Computed values

Q: What does ωB97M-V//ωB97X-D3(BJ) give for the gas-phase dissociation GeFCl⁺ → GeCl + F⁺ (remark: not checked against measurements)?
A: The dissociation energy at 0 K is 12.14 eV.

Q: What does ωB97M-V//ωB97X-D3(BJ) give for the gas-phase dissociation GeO⁻ → Ge + O⁻ (remark: not checked against measurements; an atom's spin-orbit lowering may be too small)?
A: The dissociation energy at 0 K is 5.36 eV.